Within LAK, a neutral Nb vacancy in Sr2LaNbN4 in Pmn21 (32-atom cell) is found to have a total magnetization of the cell of 5 μ_B.
Within GGA-PBEsol, tetragonal MgPtIn4 in I4/mcm, #140 is found to have a min. optical phonon freq. at Γ (imag. as negative) of 58.40 cm⁻¹.
orthorhombic LiO3 in Imm2, #44 was studied in r2SCAN meta-GGA, where its average DOS within approximately ±0.2 eV of the Fermi level equals 0.187 states/eV per atom and its average electron speed at the Fermi level equals 3.559 10⁵ m/s.
Within GGA-PBEsol, tetragonal Ba2CrO3F in P4/nmm, #129 is found to have a min. optical phonon freq. at Γ (imag. as negative) of 42.27 cm⁻¹.
Within rev-vdW-DF2, monoclinic RhAsP in P2_1, #4 is found to have a CBM effective mass of 1.54 m_e.
Within MACE-MPA-0 (machine-learned potential), v_Hf× in trigonal HfZr2TaN4 in P3m1, #156 (32-atom cell, from the pure elements) is found to have a defect formation enthalpy ΔHf of 3.2 eV.
Si substituting for Ag in Ti2Ag in I4/mmm (1 in 9) was studied in r²SCAN+D3(BJ)-ATM, where its average DOS within approximately ±0.4 eV of the Fermi level equals 0.801 states/eV per atom.
The (110) surface of Ta5W4Pd in P4/mmm (9.1 Å film) was studied in EAM (force field), where its surface energy γ equals 2.1 J m⁻².
Sn_Sc in tetragonal Ra2ScCuO4 in P4/mmm, #123 (1 in 4) was studied in DFT-LDA (remark: doubtful), where its total magnetization of the cell equals 0.001 μ_B and its largest atomic spin magnetic moment equals 0.000 μ_B.
Within vdW-DF2, Ba2As in Fm-3m is found to have an average DOS within approximately ±0.2 eV of the Fermi level of 1.798 states/eV per atom and an average electron speed at the Fermi level of 2.482 10⁵ m/s.
Within r2SCAN meta-GGA, Hg substituting for Ga (next to 4 Au and 8 Rh) in MnRh4AuGa2 in P4/mmm (1 in 8) is found to have an average DOS within approximately ±0.4 eV of the Fermi level of 0.761 states/eV per atom, a spin polarization P close to the Fermi level of 26.18 %, a total magnetization of the cell of 12.47 μ_B and a largest atomic spin magnetic moment of 3.501 μ_B.
The (10-10) surface of trigonal Ti2Rh3Cu in P-3m1, #164 (3.7 Å film) was studied in r2SCAN meta-GGA, where its mean NN distance equals 2.474 Å, its slab thickness between the outermost nuclei equals 2.469 Å and its smallest interatomic separation equals 2.390 Å.
Cd_Cr (8-fold site) in trigonal Cr4VTe8 in P-3m1, #164 (1 in 8) was studied in N12 (remark: doubtful: it includes the strain energy of another functional's geometry), where its substitution energy equals 0.3 eV.
An atomically thin sheet of trigonal Mg2Al2S3Te2 in P-3m1, #164 (1 layer) was studied in PET-MAD-S 1.6+D3(BJ) (machine-learned potential), where its cleavage energy Ecl equals 0.3 J m⁻².
The (11-20) surface of hexagonal MoRuGe in P-6m2, #187 (8.4 Å film) was studied in r2SCAN meta-GGA, where its mean NN distance equals 2.506 Å, its slab thickness between the outermost nuclei equals 6.812 Å and its smallest interatomic separation equals 2.392 Å.
I_Cl (site 2 of 3) in monoclinic TlZnCl3 in Cc, #9 (1 in 18) was studied in DFT-LDA, where its calculated maximum gap around the Fermi energy equals 3.572 eV and its calculated gap between the highest occupied and lowest unoccupied levels equals 3.572 eV.